DFT results

AgPb3 (Pm-3m)
functional: DFT-PBE
density of states within about 0.4 eV of the Fermi level: 0.419 states/eV per atom